Calculated properties

At the RPBE on r2SCAN geometries level, slip by 1/2[1$\bar{1}$1] on the (110) plane in NiAl (nickel monoaluminide) [Pm$\bar{3}$m, cubic] (normal strain of +3% across the plane (positive = tensile), σ$_{⊥}$ held at the resulting value and its work included) (remark: not checked against measurements) shows an unstable stacking energy, atoms relaxed only perpendicular to the fault plane of 621 mJ/m² and a generalized stacking fault energy (GSFE) at the end of the slip path, relaxed only normal to the fault plane of 558 mJ/m².

At the r2SCAN-D4/SMD//B3LYP-D4 level, the H$_{3}$PO$_{4}$-facilitated splitting of the Si–N linkage of Si(NHSiH$_{3}$)$_{2}$(NH$_{2}$)-NH$_{2}$ (a molecular model of silicon nitride) by water in aqueous media (3 extra explicit H2O, [etchant] = 1 M, associative pathway) (remark: this method missed its lab check) shows a G$_{rel}$ of the 3rd intermediate (adduct, T = 25 °C, zero at isolated reactants) of -23.7 kJ/mol, a fourth transition-state free energy with respect to infinitely separated reactants (hydrogen transfer, 25 °C) of -29.9 kJ/mol, a ΔG$_{IM4}$ relative to the sum of the isolated reactants (adduct, T = 25 °C) of -37.4 kJ/mol, a Gibbs free energy of the fifth transition state (Si–O bond cleavage) relative to the separated reactants at 25 °C of -7.4 kJ/mol, a free energy of intermediate 5 (adduct) at 25 °C with respect to the separated reactants of -52.3 kJ/mol and a relative free energy of TS6 (Si-N scission, 25 °C, isolated reactants = 0) of -24.2 kJ/mol.

According to rev-vdW-DF2, atomic O adsorbed on Al-terminated RuAl(100) precovered with 20.5 O per nm² (simulation cell of 1.07 nm² in the surface plane) (remark: the surface itself rearranges; an adsorbed state may be short-lived; the layer has a lower arrangement that the search missed; may include a further rebuilding of the surface) has a shortest O-Al distance (adsorbate O, surface Al) of 1.87 Å and a shortest O-Ru distance (adsorbate O, surface Ru) of 2.07 Å.

At the DFT (LDA) level, a perovskite-type SrTiO$_{3}$/BaZrO$_{3}$ superlattice with (111) interfaces (P1 phase, stress-free 3/1 cation-layer sequence, a ≤ b ≤ c along the pseudocubic axes) (remark: not checked against measurements) shows a cell parameter a of 3.920 Å, a b-axis lattice constant of 3.925 Å, a c of 3.947 Å, a formula-unit volume of 60.73 Å3, an average bond angle at the anions bridging octahedra of 169.8 deg and a max. cell-angle deviation from 90° of 0.1 deg.

At the r2SCAN+rVV10 level, the reaction O-H* + AlEt3 → O-AlEt2* + C2H6 (first ligand exchange) on amorphous HfO2 with 6.7 OH per nm² (1.19 nm² cell) (remark: this method missed its lab check on barriers; one patch of a glass that a learned potential made) shows an energy barrier measured from the adsorbed state of 0.45 eV, a transition-state energy relative to the separated reactants of -1.55 eV and an activation energy of the reverse reaction starting from the adsorbed products of 2.08 eV.

At the r2SCAN+rVV10 + transition-state theory with a kT/h prefactor level, V_O near the m-HfO$_{2}$(001)/a-SiO$_{2}$ interface (2.2 Å into the amorphous SiO2 from interface 1, total charge 0, reaction: among the atoms of Si-Si + HF, a step that breaks Hf-F, O-Si, Si-F, Si-O and Si-H and forms Si-H and Si-F) (remark: one path at one site in one model; a more direct path may be much lower; not checked against measurements) shows a log10(k$_{forward}$ [s⁻¹]), ZPE included, at 125 °C of -14.9, a log10(k$_{forward}$ [s⁻¹]), ZPE included, at 400 °C of -3.3, a log10 of the ZPE-corrected reverse rate constant in s⁻¹ at 125 °C of 8.4 and a log10 of the ZPE-corrected reverse rate constant in s⁻¹ at 400 °C of 10.5.

At the ωB97X-D3(BJ) level, gaseous LaFCl2⁺ (doublet, cation of: dichlorofluorolanthanum) shows a Hirshfeld charge of the lanthanum atom of 1.33 e, a Hirshfeld charge of the fluorine atom of -0.31 e, a Hirshfeld charge on each Cl atom of -0.01 e, a Hirshfeld spin population ρ$_{spin}$(La) of 0.01, a Hirshfeld spin population ρ$_{spin}$(F) of 0.00 and a spin population (Hirshfeld) of each chlorine atom of 0.50.

At the ωB97X-D3(BJ) level, gaseous AlH2(OtBu)⁻ (doublet, anion of: (tert-butoxo)dihydridoaluminium) (remark: the ion is at best metastable) shows a shortest center-to-ligand Al-H distance of 1.633 Å, a longest Al(center)–H(ligand) distance of 1.645 Å, an Al–O interatomic distance of 1.780 Å, a H–Al–H angle of 112 deg, a smallest H–Al–O bond angle of 108 deg and a maximum bond angle θ(H-Al-O) of 110 deg.

At the binary-encounter-Bethe (BEB) theory on Hartree-Fock orbitals with an ωB97M-V threshold level, gaseous Ge(CH2tBu)Cl3 (name: trichloro(neopentyl)germane) (remark: not checked against measurements) shows a peak electron-impact TICS of 24.1 Å² and an electron energy E$_{max}$ at peak ionization cross section of 74 eV.

At the RPBE level, titanium substituted for aluminum at the coincidence interface of Al$_{3}$Sc(111) and oxygen-terminated alpha-quartz SiO$_{2}$(0001) (solute coverage 1 atom per 0.87 nm², 3:4 coincidence cell, 30° rotation, SiO$_{2}$ strained 1.7% and 1.7%) (remark: the same calculation in r2SCAN missed its lab check; an idealized interface, with no sites tried inside the SiO2; the partner has distorted; a lower structure may exist; the conductor would break within itself first; the fracture surfaces are metastable; the bare oxygen-rich face may have a lower form) shows a Rice-Wang ΔW$_{sep}$ per solute, solute retained on the cleaved Al$_{3}$Sc surface (< 0 embrittling) of 0.29 eV.

According to harmonic transition-state theory on RPBE//rev-vdW-DF2, the splitting of surface-bound SiOC(CH$_{3}$)(CHC(CH$_{3}$)(O)) into surface-bound acac and one Si adatom on the (111) face of Mo (acac: acetylacetonate) (remark: the barrier may be too low, as DFT didn't follow the whole path) has a log10 of the forward rate coefficient in s⁻¹ at 200 °C of 10.5, a log10 of the forward rate coefficient in s⁻¹ at 300 °C of 11.0, a log10 of the forward rate coefficient in s⁻¹ at 400 °C of 11.4 and a 300 °C reverse rate constant per site at unit coverages, log10(k/s⁻¹) of 4.3.

At the r2SCAN ΔSCF on r2SCAN+rVV10 geometries level, a Cl atom (in AlCl2; bonded to Al) of reacted AlMeCl2 (split into AlCl2 (on Ni and Si) and CH3 (on Si)) on bare, unpassivated NiSi(010) (space group No. 62, Pnma setting, b shortest) (θ = 0.89 nm⁻²) (remark: its lab check passed, but had no case like this; the thin slab distorts; the surface is metastable, as it has a lower form; other products may be lower) shows a binding energy of the Cl 2p3/2 photoemission line (zero at the Fermi level, calibrated using one measured line) of 198.41 eV.

According to DFT-PBEsol, L12 NbRu3 [Pm-3m] (r2SCAN structure) has a ⟨v$_{F}$⟩ of 6.17 ×10⁵ m/s.

At the RPBE on rescaled r2SCAN geometries level, a free-standing 0.75 nm thick (110) film of CoSi2 [Fm-3m] (4 atomic layers, with 5 Cl atoms/nm² adsorbed in an ordered layer on the top face) shows a DOS at E$_{F}$ per conductor atom of 0.624 states/(eV atom).

At the DFT (LDA) level, wurtzite AlN with Dy on 33.3% of the cation sites (stress-free, one quasi-random Al32Dy16N48 cell) shows a stiffened longitudinal acoustic velocity along c of 6.72 km/s.

At the rev-vdW-DF2//r2SCAN+rVV10 level, the ligand transfer O* + SOCl2 → O-SOCl* + Cl*, which hands Cl to a top W atom (originally bonded to 5 O) on bare monoclinic WO3(001) (1.08 nm² cell) (remark: not checked against measurements) shows an energy barrier from the adsorbed state of 0.72 eV, a transition-state energy relative to the separated reactants of 0.04 eV and an E$_{a}$,overall (largest rise from any state to a later one) of 0.72 eV.

According to r2SCAN+rVV10, TaCl5 adsorbed on methylated amorphous SiO2 (a model of SiOCH), with 2.8 Si-CH3 and 1.4 OH per nm² (1.45 nm² cell) (remark: one patch of a glass that a learned potential made; the slab may have a lower form) has an adsorption-induced change in cell dipole moment, positive with the positive end outward of -0.48 e Å, a ZPE correction to E$_{ads}$ of 0.03 eV and a harmonic ΔS of adsorption at 250 °C and 1 bar of -186 J/(mol K).

At the DFT-HSE06 level, an N vacancy in the near-interface region of SiO$_{2}$ on polar-face GaN (1.3 Å into the GaN from interface 1, the Ga face, (0001), of GaN against SiO2, total charge +2, reaction: H in the N vacancy → the vacancy + H on a nearby anion) (remark: one path at one site in one model; not checked against measurements) shows a forward energy barrier of 1.33 eV, an E$_{a}$,rev of 1.84 eV and an energy of reaction (final minus initial state) of -0.51 eV.

According to r2SCAN ΔSCF on r2SCAN+rVV10 geometries, a surface F atom (bonded to Hf of the adsorbate; 0.2 Å below the adsorbate-free surface's top heavy atom) beside reacted HfCl4 (split into Cl3FHf (with F from the slab, on F) and Cl (on Si)) on Si(100)-(2×1) with the dangling bond of every dimer atom saturated by one F (θ = 0.85 nm⁻²) (remark: its lab check passed, but had no case like this; other products may be lower) has an E$_{B}$(F 1s) (adsorbate-free surface E$_{vac}$ = 0, calibrated to one experimental line) of 690.76 eV.

According to DFT-HSE06, an O atom occupying a N lattice site neighboring an O atom occupying a N lattice site in BN (boron nitride) [F$\bar{4}$3m, cubic] (energetically preferred configuration in each charge state) (remark: not checked against measurements) has a lowest eigenvalue of the elastic dipole tensor in charge state 0 (positive for lattice expansion) of -12.9 eV, a median of the three elastic dipole tensor eigenvalues for the defect with charge 0 (positive when the crystal tends to expand) of 2.2 eV and a largest principal value of the elastic dipole tensor in charge state 0 (positive for lattice expansion) of 40.9 eV.

According to DD-PBE0 on HSE06 geometries, a C atom occupying an Al lattice site neighboring interstitial O in corundum (alumina) (charge +2, spin 1/2, about C1 symmetry, nucleus: O with 1 O at 1.40 Å and 1 C at 1.41 Å, part of the defect, 2.08 Å from the atom with the most spin) (remark: the sign means little, as η is near 1) has an e²qQ/h for ¹⁷O of 17.9 MHz.

At the harmonic transition-state theory on optB88-vdW//rev-vdW-DF2 level, the reaction NHN* → N2* + H* on Rh(211) (remark: the same calculation in rev-vdW-DF2 missed its lab check on barriers; the barrier may be far too high, as the path may not begin at the reactant's lowest pose) shows a log10 of the forward rate coefficient in s⁻¹ at 200 °C of 7.0, a log10 of the forward rate coefficient in s⁻¹ at 300 °C of 8.3, a log10 of the forward rate coefficient in s⁻¹ at 400 °C of 9.2 and a 300 °C reverse rate constant per site at unit coverages, log10(k/s⁻¹) of -1.0.

At the r2SCAN+rVV10+SOC level, Ni_ad on free-standing ML GaS (remark: the same atoms are lower as another defect; an unsure charge correction; such values missed their lab check) shows a (−/2−) double acceptor level above the valence band of 3.25 eV, a (−/2−) double acceptor level below the conduction band of -0.44 eV and a position of the -1/-2 defect transition level relative to E$_{vac}$ of -3.24 eV.

According to a collision-limit estimate on ωB97M(2)//PBE0-D3(BJ), the gas-phase reaction PdCl2(PMe3)2 → PdCl(PMe3)2 + Cl (remark: not checked against measurements) has a log10 of an upper bound on the high-pressure rate constant in s⁻¹ at 200 °C of -22.8, a log10 of an upper bound on the high-pressure rate constant in s⁻¹ at 300 °C of -15.8 and a log10 of an upper bound on the high-pressure rate constant in s⁻¹ at 400 °C of -10.8.